First-principles data

Formula  Symmetry  Theory  Remark  Mixing enthalpy with respect to I4/mmm YRh<sub>2</sub>Ga<sub>2</sub> and I4/mmm YRh<sub>2</sub>Al<sub>2</sub> [meV/atom]
GaAl<sub>3</sub>Rh<sub>4</sub>Y<sub>2</sub>  Amm2  LDA  doubtful: it includes the strain energy of another functional's geometry  -5.701